Calculated properties

α-aluminum(III) oxide [No. 167] | r²SCAN's harmonic phonons | band-gap ZPR (fixed lattice, r2SCAN phonons): -719 meV | fixed-cell band-gap renormalisation at 300 K using r2SCAN phonons: -787 meV
ilmenite-type magnesium metastannate | r²SCAN's harmonic phonons | band-gap ZPR (fixed lattice, r2SCAN phonons): -490 meV | fixed-cell band-gap renormalisation at 300 K using r2SCAN phonons: -587 meV
ordered chalcopyrite zinc tin diphosphide | r²SCAN's harmonic phonons | band-gap ZPR (fixed lattice, r2SCAN phonons): -51 meV | fixed-cell band-gap renormalisation at 300 K using r2SCAN phonons: -113 meV
dolomite-type MgSnB2O6 | r²SCAN's harmonic phonons | band-gap ZPR (fixed lattice, r2SCAN phonons): -721 meV | fixed-cell band-gap renormalisation at 300 K using r2SCAN phonons: -853 meV